DFT results

| crystal | space group | system | method | calculated band gap [eV] |
|---|---|---|---|---|
| NbNiAs | #62 | (001) face, 14.4 Å film | HSE06 | 0.00 |
| Sr2Ti2As2OF2 | I4/mmm | - | PBEsol+DMFT | 0.00 |